Simulation summary

At the r²SCAN + T-matrix and Boltzmann transport level, the Si interstitial (Si_i) in zinc-blende AsGa (space group No. 216) (N_defect = 1e20 cm^-3, charge state +2, free-carrier scattering omitted) (remark: this method missed its lab check on dopants that give free carriers; the defect's scattering is probably a little low) shows a κL (300 K, massless defect, IFC perturbation only) of 28.1 W/mK.
At the r²SCAN+rVV10 level, methoxo(methyl)bis(methylcyclopentadienyl)hafnium adsorbed on a full inhibitor layer of (dimethylamino)trimethylsilane (bound by SiMe3(NMe2) + H* → SiC3H9* + C2H7N; 2.8 per nm²), less one molecule per cell, on amorphous SiO2 surface bearing 4.1 OH groups per nm² (slab cell with a surface area of 1.45 nm²) (remark: one patch of a glass that a learned potential made; the slab has a lower form) shows a nearest-neighbour distance from the molecule's O to surface H of 1.67 Å, a precursor Hf height relative to the top of the undisturbed layer (highest heavy atom) of 1.4 Å and a total Bader charge of the adsorbed molecule of 0.04 e.
According to r2SCAN meta-GGA, In on Ga's site next to a vacancy of N in wurtzite GaN (space group P63mc) (net spin 1 μB at charge +2 and 0 μB at charge +1) (remark: one charge would lose its carrier to a band; this method missed its lab check) has a (2+/+) charge transition level above the VBM of -0.42 eV and a (2+/+) charge transition level below the CBM of 2.79 eV.
According to r²SCAN+rVV10, the etch step (*Si)2(*SiH)Si(NH2) + HF(g) → (*Si)2(*SiH)SiF + NH3(g) (HF replacing NH2) on Si(100)-(2×1) surface with one NH2 and one H per dimer (all NH2 on the same side of the dimer row) (1.18 nm² slab model) (remark: this method missed its lab check on barriers) has a reaction barrier measured from the adsorbed initial state of 0.40 eV, a TS energy relative to isolated reactants of -0.41 eV and a reverse barrier from the adsorbed products of 0.78 eV.
At the DFT (PBEsol) level, substitutional Ge on the Ni site (Ge_Ni) in NiSi2 (space group No. 225) (remark: not checked against measurements) shows a V_rel of 14.8 Å3, a biaxial strain coefficient of the formation energy, (001) plane, tensile strain positive of -84 meV/% and a ∂E_form/∂ε for [100] uniaxial loading with free lateral relaxation, tensile strain positive of -25 meV/%.
According to CCSD(T)//ωB97X-D3(BJ), the gas-phase ion-pair formation e⁻ + SiH3Cl → SiH3⁺ + Cl⁻ + e⁻ (remark: not checked against measurements) has a thermodynamic threshold (T = 0 K) of 9.17 eV.
At the rev-vdW-DF2 level, SiBr3Cl adsorbed on Mo/Si-terminated tetragonal MoSi2(110) shows a change in zero-point vibrational energy (ZPVE) upon adsorption of -0.01 eV, a sum of net atomic Bader charges over the adsorbate of -0.82 e, a ΔΦ (after minus before adsorption) at one adsorbate per 1.25 nm² of 0.60 eV and a top harmonic vibrational frequency of the adsorbed species of 484 cm-1.
According to scalar-relativistic PBE0, an isolated Br⁰–Xe⁰ atom pair (lowest-energy electronic solution found, vs. two non-interacting atoms) (remark: not checked against measurements) has an interatomic potential energy U(r) at r = 0.3 Å of 11002.5 eV, an interatomic potential energy U(r) at r = 0.35 Å of 7511.9 eV, an interatomic potential energy U(r) at r = 0.4 Å of 5203.7 eV, an interatomic potential energy U(r) at r = 0.45 Å of 3683.4 eV, an interatomic potential energy U(r) at r = 0.5 Å of 2701.6 eV and an interatomic potential energy U(r) at r = 0.6 Å of 1563.1 eV.
At the RPBE ΔSCF on r²SCAN+rVV10 geometries level, a surface Al atom (bonded to 6 Ni and 3 Al, and to O of the adsorbate; 0.2 Å above the adsorbate-free surface's top heavy atom; one of 2 alike) beside intact adsorbed CO2 on NiAl(110) (clean surface) (θ = 1.08 nm⁻²) (remark: its lab check passed, but had no case like this; at best metastable, as a reacted form is lower) shows an Al 2p3/2 chemical shift referenced to the substrate's own Al 2p3/2 line of 0.56 eV.
According to transition-state theory on r²SCAN+rVV10, the reaction Si-CH3 + HF → Si-F + CH4 of one molecule with one Si-CH3 bond in non-crystalline SiCN hydrogenated to 39 at.% H (cell formula Si36N22C28H54) (a single typical 1.87 Å bond between the attacked Si (bound to 2 N, 2 C) and the leaving C (bound to 3 H, 1 Si, angles to the bond 107°, 111°, 115°)) (remark: not checked against measurements; the glass is a bond-switching model; may be several orders of magnitude too high; no tunnelling or back reaction) has a log10(k/s⁻¹) at 25 °C, with the molecule already next to the bond of -6.2 and a log10 of the rate in s⁻¹, normalized per bond, at the equilibrium gas loading for 1 bar and 25 °C of -18.9.
At the r²SCAN+rVV10 level, the reaction MoO2Cl2 → MoOCl2* + O* at a full inhibitor layer of methanethiol (bound by MeSH → CH3S* + ½ H2; 7.8 per nm²) on bare Mo(110) slab (slab cell with a surface area of 1.54 nm²) shows a shorter reacting Mo-O distance at the transition state of 2.13 Å and a longer reacting Mo-O distance at the transition state of 2.56 Å.
According to ωB97M-V//PBE0-D3(BJ), the gas-phase reaction MoHCl3 → MoCl2 + HCl (remark: not checked against measurements) has a ΔH(298 K) of reaction of 186.1 kJ/mol, a Gibbs free energy of reaction at 298 K and 1 bar of 142 kJ/mol, a Gibbs free energy of reaction at 500 K and 1 bar of 112 kJ/mol and a Gibbs free energy of reaction at 700 K and 1 bar of 83 kJ/mol.
At the r2SCAN meta-GGA level, CsCl-type RuAl(110) / 3.2 Cl atoms nm⁻² / CsCl-type RuAl(110) (stacking from bottom to top, close-packed rows parallel) (remark: this method missed its lab check; an idealized interface; it has moments that may be an artifact) shows a separation energy per unit area at the weakest plane of 2.86 J m-2.
At the r2SCAN meta-GGA level, a Ga atom (bonded to 4 O at 1.80 to 1.91 Å) (the higher in coupling of 2 such) in amorphous InGaZnO4 of low density (5.53 g/cm³) (defect-free, quenched sample 5) (remark: such values missed their lab check; a learned potential made the glass) shows a ⁷¹Ga quadrupolar coupling constant C_Q of 19.6 MHz and an EFG asymmetry parameter η of 0.63.
At the ωB97M-V//ωB97X-D3(BJ) level, the gas-phase dissociation SbOCl⁺ → SbO + Cl⁺ (remark: not checked against measurements) shows a dissociation energy at 0 K of 6.50 eV.
According to r2SCAN meta-GGA, a pair made of substitutional Te on the Si site and a Si vacancy (Te_Si–V_Si) in 4H-CSi (at the energy minimum of the migration path) (remark: a rival form or path lies close; not checked against measurements) has a V_rel (q = +1, EF = VBM) of -0.3 Å3 and a charge-state +1 relaxation volume, Fermi level pinned to the conduction band edge of 0.1 Å3.